Crystal  Symmetry  System  Method  Remark  Result
Si dangling bond with three C back-bonds where B replaces the Si, near an Al<sub>2</sub>O<sub>3</sub>/4H-SiC(0001) interface  -  0.9 Å from the Al<sub>2</sub>O<sub>3</sub>/4H-SiC(0001) Si-face interface (interface 1), on the 4H-SiC side  DFT (r2SCAN)  one site in one model; shallow levels aren't counted  stable charge across the gap of 4H-SiC 0.00 e
a free-standing (101) film of 6 cation layers cut from tetragonal (P42/nmc) Hf0.5Zr0.5O2  -  indexed on a 3.6 × 3.6 × 5.2 Å cell, Hf and Zr in alternate planes, with 2 H2O taken up on each face, doped with 2 La for Hf and 1 O vacancy per 45 Å² cell, dopants in the middle layers  r2SCAN on r2SCAN+rVV10 geometries  not checked against measurements; the doped film is only metastable  solution energy (taking up hexagonal La2O3 and giving off monoclinic HfO2) -0.089 eV per La
an O vacancy near the interface of amorphous HfO2 on monolayer WSe2  -  6.3 Å into the amorphous HfO2 from interface 1, total charge 0, reaction: among the atoms of the O vacancy + H2, a step that breaks Hf-O, Hf-O, Hf-O and Hf-H and forms Hf-H and Hf-O  r2SCAN+rVV10  one path at one site in one model; a more direct path may be much lower; the start was held apart, and is no minimum; the H2 is bound to the site; a doubtful saddle; no saddle lies above both ends; the climb out of an intermediate well exceeds this barrier; more than one step, with one saddle converged; the start differs between HSE06 and r2SCAN; not checked against measurements  forward barrier 0.00 eV
ordered Ga<sub>0.5</sub>Al<sub>0.5</sub>Sb  #115  Ir<sub>Ga</sub> defect, atomically ordered alloy  DD-RSH-CAM  a lower state may be missing  zero phonon line (hole capture at charge -1) 0.71 eV; relaxation energy (hole capture at charge -1) 0.18 eV; mean phonon energy (hole capture at charge -1) 18 meV; classical barrier to nonradiative capture (hole capture at charge -1) 0.39 eV; emission peak if radiative (hole capture at charge -1) 0.53 eV; emission width at 300 K (hole capture at charge -1) 0.23 eV
nickel disilicide (NiSi<sub>2</sub>)  #225  one F atom captured by the Si monovacancy, F adjacent to 1 Si and 1 Ni  DFT (r2SCAN)  -  shortest F-Si distance 1.69 Å; shortest F-Ni distance 2.05 Å; distance of F from the nearest ideal Si site (a vacated one) 1.13 Å
orthorhombic Hf<sub>0.5</sub>Zr<sub>0.5</sub>O<sub>2</sub> capacitor with TiN(111) electrodes  -  O atom (bonded to 3 Ti at 2.06 to 2.54 Å and 2 Hf at 2.17 to 2.27 Å; 2.6 Å from the defect's centre; 1.5 Å outside the electrode's outer plane that the polarization points away from) at interstitial H (1.8 Å into the orthorhombic Hf0.5Zr0.5O2 from the electrode's outer plane that the polarization points away from) in a stack  PBEsol ΔSCF on r2SCAN geometries  atoms' shifts narrowly missed their lab check; one small model of the interface; the stack's own moments are left out; the shift's zero is unsure by a few tenths of an eV  core-level O 1s binding-energy shift (relative to the mean line 3 to 5.5 Å from the metal in the orthorhombic Hf0.5Zr0.5O2 without the defect) -0.35 eV; initial-state part of the O 1s shift (relative to the mean line 3 to 5.5 Å from the metal in the orthorhombic Hf0.5Zr0.5O2 without the defect) 0.20 eV; final-state (screening) part of the O 1s shift (relative to the mean line 3 to 5.5 Å from the metal in the orthorhombic Hf0.5Zr0.5O2 without the defect) -0.55 eV
H<sub>2</sub>PO<sub>4</sub>⁻-mediated In–O bond scission in the In<sub>2</sub>O<sub>3</sub> model cluster In(OH)<sub>2</sub>(H<sub>2</sub>O)-OIn(OH)<sub>2</sub>(H<sub>2</sub>O) in water  -  microsolvated by 3 extra waters, 1 mol/L etchant, metal binds the entering ligand first  r2SCAN-D4/SMD//B3LYP-D4  this method missed its lab check; the change with temperature is unreliable; the metal has fewer neighbors than in many solids, so may react far more easily than its film; the metal may hold too few waters; ωB97M-V's barriers on metals are below measured ones; forms with a further bridge, which can be much lower, were left out  log10 of the Eyring rate per bond in s⁻¹ (80 °C, 1 mol/L of etchant) 6.4; log10 of the Eyring rate per bond in s⁻¹ (160 °C, 1 mol/L of etchant) 7.5
titanium diboride (TiB<sub>2</sub>)  #191  Ta solute, Δμ<sub>i</sub> ≤ 0 and vacancy E<sub>f</sub> ≥ 0 as the only bounds on the rich limits, no limits from other compounds  PBEsol on r2SCAN geometries  the same calculation in r2SCAN missed its lab check; may not be converged with the cell's size; this route is in doubt  equilibrium activation energy of diffusion by Ti vacancies, from its most stable site (Ti-rich) 13.09 eV; equilibrium activation energy of diffusion by Ti vacancies, from its most stable site (B-rich) 9.70 eV
amorphous In-Ga-Zn oxide (In:Ga:Zn = 4:1:1)  -  Ga atom (bonded to 5 O; 3.24 Å from the defect) at an O vacancy (charge 0; the missing O was bonded to 3 In and 1 Zn; nearest metals In at 1.9 Å, In at 2.2 Å, Zn at 2.5 Å, In at 2.6 Å and Ga at 3.2 Å)  DFT (r2SCAN)  such values missed their lab check; a learned potential made the glass  quadrupole coupling C_Q of ⁷¹Ga -17.0 MHz; field-gradient asymmetry η 0.86
α-Al2O3  R-3c  Ca on Al's site next to N on O's site, in its lowest form at each charge  hybrid DFT (HSE06)  the pair may not be bound; not checked against measurements  relaxation volume (charge -2, Fermi level at the valence band top) 17.0 Å³; relaxation volume (charge -2, Fermi level at the conduction band bottom) 0.6 Å³; slope of the formation energy with tensile biaxial strain in the (001) plane (charge -2, Fermi level at the valence band top) -678 meV/%; slope of the formation energy with tensile strain under uniaxial stress along [100] (charge -2, Fermi level at the valence band top, minimum over orientations) -241 meV/%; slope of the formation energy with tensile strain under uniaxial stress along [100] (charge -2, Fermi level at the valence band top, maximum over orientations) -234 meV/%
SiMe2(NMe2)2 adsorbed on α-cristobalite SiO2(101) with 4.9 F per nm²  -  molecular adsorption, coverage 0.61 nm⁻²  r2SCAN+rVV10  not checked against measurements  adsorption energy (negative if bound) -0.59 eV
O-vacancy defect close to the Al<sub>2</sub>O<sub>3</sub> (amorphous)/ZnO(11-20) heterointerface  -  z = 2.3 Å into a-Al<sub>2</sub>O<sub>3</sub> (z = 0 at interface 2), bonding neighbors: 3 Al  DFT (r2SCAN)  one site in one model; shallow levels aren't counted; a nearby site is lower; a lower state of another sort isn't counted; a lower structure may be missing  stable charge with the Fermi level at the VBM of ZnO 2 e; stable charge with the Fermi level at the CBM of ZnO 1 e
wurtzite gallium nitride  -  S<sub>N</sub>–V<sub>N</sub> pair, charge +1, spin 1/2, about C1 symmetry, nucleus: S with 4 Ga at 2.26 to 2.34 Å, part of the defect, 3.61 Å from the atom with the most spin  hybrid DFT (HSE06)  the isotropic part lacks core polarization  isotropic ³³S hyperfine coupling a -1.05 MHz; axial ³³S hyperfine coupling b (A∥ = a + 2b) -0.30 MHz
germanium-I  -  Bi<sub>Ge</sub>–S<sub>Ge</sub> pair, at the measured lattice, charge 0, spin 1/2, about Cs symmetry, nucleus: Bi with 3 Ge at 2.69 to 2.72 Å, part of the defect, 3.58 Å from the atom with the most spin  hybrid DFT (HSE06)  this charge is never the stable one; sensitive to the k-mesh; the isotropic part lacks core polarization  isotropic ²⁰⁹Bi hyperfine coupling a 305 MHz; axial ²⁰⁹Bi hyperfine coupling b (A∥ = a + 2b) -8.60 MHz
hafnon (hafnium silicate)  -  F<sub>O</sub>–P<sub>Si</sub> pair, charge -1, spin 1/2, about C1 symmetry, nucleus: Si with 4 O at 1.66 to 1.74 Å and 1 P at 2.45 Å, 2.45 Å from the atom with the most spin  hybrid DFT (HSE06)  this charge is never the stable one  net spin on the atom (in its Voronoi cell) 0.034 electrons; net s spin on the atom (in its PAW sphere) 0.004 electrons; net p spin on the atom (in its PAW sphere) 0.010 electrons; net d spin on the atom (in its PAW sphere) 0.005 electrons
dissociation of adsorbed H<sub>2</sub> into 2 adsorbed H on Al/Ni-terminated NiAl(110) precovered with N(CH<sub>3</sub>)<sub>2</sub> at 4.3 per nm²  -  0.94 nm² surface supercell  optB88-vdW//rev-vdW-DF2  the same calculation in rev-vdW-DF2 missed its lab check on clean surfaces' barriers; the barrier may be far too high, as the path may not begin at the reactant's lowest pose; any barrier to entering the layer is left out  energy of the transition state relative to the gas-phase reactant 0.35 eV
polar orthorhombic (Pca21) ZrO<sub>2</sub> with Mg on 6.25% of the cation sites and compensating vacancies on 3.12% of the O sites  -  (111)-oriented film at 0% biaxial strain, single Zr<sub>30</sub>Mg<sub>2</sub>O<sub>62</sub> special quasirandom structure, lowest unconstrained polarization-switching path found for 32 formula units  HSE06 on r2SCAN+rVV10 geometries  -  calculated band gap (at the transition state) 5.46 eV
formation of [Sn(NH<sub>3</sub>)<sub>2</sub>(H<sub>2</sub>O)<sub>2</sub>]²⁺ from [Sn(NH<sub>3</sub>)(H<sub>2</sub>O)<sub>4</sub>]²⁺ and NH<sub>3</sub> with release of 2 H<sub>2</sub>O in aqueous solution  -  -  DLPNO-CCSD(T)/CBS//B3LYP-D4 plus ωB97M-V/SMD solvation with no outer waters  the same calculation in ωB97M-V/SMD missed its lab check; the method's mean absolute error on like measurements is 9.5 log units  log10 of the binding constant at 25 °C 7.4
the aqueous cleavage of the Sn-O bond of SnF3-OSn(OH)3 (a cluster model of SnO2) by H2O2 (keeping its O-O bond)  -  3 further explicit waters, etchant at 1 mol/L, a path on which the metal first binds the new group  ωB97M-V/C-PCM//B3LYP-D4  this method missed its lab check; the metal has fewer neighbors than in many solids, so may react far more easily than its film; the metal may hold too few waters; ωB97M-V's barriers on metals are below measured ones; forms with a further bridge, which can be much lower, were left out  Gibbs energy barrier at 25 °C (largest rise from the reactants or any minimum reached first, even off the path) 64.2 kJ/mol; log10 of the Eyring rate per bond in s⁻¹ (25 °C, 1 mol/L of etchant) 1.6
a-In-Zn-O (cation ratio In:Zn = 2:1)  -  In atom (neighbours O at 2.02, 2.07, 2.10, 2.29 and 2.37 Å; nearest metal Zn at 2.78 Å; 2.72 Å from the defect) at an O vacancy with one H 3.6 Å away (charge 0; as H on metal; the missing O was bonded to 3 In; the metals nearest to the vacant site are In at 2.0 Å, In at 2.0 Å, In at 2.7 Å, In at 3.4 Å and In at 3.5 Å)  LAK on r2SCAN geometries  not checked against measurements; a learned potential made the glass; it may ionize in a larger cell; the isotropic part lacks core polarization; this form is never the stable one in HSE06  isotropic ¹¹⁵In hyperfine coupling -75.4 MHz; principal ¹¹⁵In hyperfine value (smallest in size) -62.0 MHz; principal ¹¹⁵In hyperfine value (middle in size) -81.9 MHz; principal ¹¹⁵In hyperfine value (largest in size) -82.3 MHz
3C-SiC  F-43m  B on Si's site next to a vacancy of Si, 3C polytype, charge -1, spin 1, about Cs symmetry, nucleus: Si with 4 C at 1.84 to 1.90 Å, 3.73 Å from the atom with the most spin, mean of 2 alike  PBEsol on HSE06 geometries  the ground state is unsure; may be spin-contaminated  net spin on the atom (in its Voronoi cell) 0.013 electrons
C  Fd-3m  Al on C's site next to Sn on C's site, charge 0, spin 1/2, about Cs symmetry, nucleus: Al with 9 C at 1.76 to 2.25 Å and 1 Sn at 2.32 Å, part of the defect, 1.76 Å from the atom with the most spin  DD-PBE0 on HSE06 geometries  -  quadrupole coupling eQVzz/h of ²⁷Al -13.1 MHz; net spin on the atom (in its Voronoi cell) 0.022 electrons
the reactant complex of the gas-phase abstraction Cu(iPr-amd) + NH2 → Cu(CH3CH(CH3)NC(CH3)NC(CH3)CH3) + NH3  -  doublet; iPr-amd: N,N'-diisopropylacetamidinate  ωB97X-D3(BJ)  -  entropy at 298 K and 1 bar relative to the separated reactants -143.9 J/(mol K); Cu-N distance (additional bond between the two reactants) 1.78 Å; Cu-N Mayer bond order (additional bond between the two reactants) 1.07; N-N distance (additional bond between the two reactants) 3.58 Å; N-N Mayer bond order (additional bond between the two reactants) 0.13; total Hirshfeld charge on the first reactant's atoms 0.24 e
amorphous In-Ga-Zn-O (In:Ga:Zn = 1:2:1)  -  O atom (bonded to 1 In, 2 Ga and 1 Zn; 3.47 Å from the defect) at interstitial H (charge +1; as a hydroxyl; nearest metals Ga at 2.4 Å, Zn at 2.6 Å, Ga at 2.7 Å, Ga at 3.3 Å and In at 3.4 Å)  DFT (r2SCAN)  such values missed their lab check; a learned potential made the glass  quadrupole coupling C_Q of ¹⁷O 2.68 MHz; field-gradient asymmetry η 0.72
amorphous In-Ga-Zn-O (In:Ga:Zn = 1:1:2)  -  O atom (neighbours Ga at 1.82 Å (which has 4 O), Zn at 1.90 Å (4 O), In at 2.10 Å (6 O)), pristine, quenched model 7, 1 eV broadening, energies calibrated against the measured ZnO peak  r2SCAN with a full core hole  not checked against measurements; a learned potential made the glass  peak cross-section of the O K-edge absorption (1st of 3 peaks) 1.08 Mb; peak cross-section of the O K-edge absorption (2nd of 3 peaks) 0.81 Mb; peak cross-section of the O K-edge absorption (3rd of 3 peaks) 0.65 Mb
rupture of the Si–N linkage upon H<sub>2</sub>F<sub>3</sub>⁻ attack on Si(NH<sub>2</sub>)<sub>2</sub>(OH)–N(SiH<sub>3</sub>)<sub>2</sub> (a molecular model of silicon nitride) in aqueous media  -  associative attack at 1 molar etchant, with 3 more water molecules included explicitly  LC-ωPBE-D3(BJ)/SMD//B3LYP-D4  this method missed its lab check; in ωB97M-V/SMD it lies below a neighboring minimum, so is no barrier from that side  Gibbs energy of the fourth transition state relative to the separated reactants (H transfer, 25 °C) -10.6 kJ/mol; Gibbs energy of the fifth transition state relative to the separated reactants (H transfer, 25 °C) -9.1 kJ/mol
one Ar atom on free-standing graphene with a divacancy rebuilt as three pentagons and three heptagons  -  at the top of the permeation barrier  r2SCAN+rVV10  bonds of the sheet break open; the path crosses beside the opening  harmonic wavenumber of the guest with the sheet held still (highest mode) 648 cm-1; harmonic wavenumber of the guest with the sheet held still (2nd highest mode) 461 cm-1; imaginary wavenumber along the path with the sheet held still 190 cm-1
amorphous In-Ga-Zn-O (In:Ga:Zn = 2:3:1)  -  O atom (of a hydroxyl; neighbours Zn at 2.02 Å (which has 4 O), In at 2.19 Å (6 O), In at 2.25 Å (6 O); H at 1.017 Å; 1.02 Å from the defect) at interstitial H (charge +1; as a hydroxyl; nearest metals Ga at 2.5 Å, In at 2.6 Å, Zn at 2.7 Å, In at 2.8 Å and Ga at 2.8 Å)  r2SCAN ΔSCF  a learned potential made the glass; without the cell's charged background, about 0.2 eV higher per unit of positive charge  core-level O 1s binding-energy shift (relative to its element's mean in the defect-free film) 1.16 eV
silicon-rich hydrogenated amorphous silicon nitride (SiN:H) with 13% H (modelled as Si52N56H16)  -  reaction Si-N + HCl → Si-Cl + H-N of one molecule with one Si-N bond, at one 1.76 Å bond picked for a low transition state, with the attacked Si bonded to 3 N and 1 Si, and the leaving N to 3 Si at angles of 106° and 117° to the bond  PBE0-D3(BJ) on r2SCAN+rVV10 geometries  not checked against measurements; the glass is a bond-switching model  energy of the molecule beside the bond before it reacts (relative to the free gas and the empty glass) -0.48 eV
gas-phase dissociation Y(NMe2)2(OH)⁺ → Y(NMe2)(OH)⁺ + NMe2  -  -  ωB97M-V//ωB97X-D3(BJ)  not checked against measurements  dissociation energy at 0 K 1.90 eV
acac* + O* → CH<sub>3</sub>C(O)CHC(CH<sub>2</sub>)O* + OH* on the Rh(100) surface  -  acac: acetylacetonate  RPBE//rev-vdW-DF2  not checked against measurements  reaction energy (each species adsorbed separately) -0.20 eV
Si vacancy near the interface of nitridated SiO<sub>2</sub> with the polar faces of 4H-SiC  -  3.8 Å into the 4H-SiC from interface 2, the C face, (000-1), of 4H-SiC against nitrided SiO2, at a site bonded to 4 C  HISS  one site in one model; the same calculation in HSE06 missed its lab check  effective correlation energy U (charge -2) 0.45 eV; effective correlation energy U (charge -3) 0.64 eV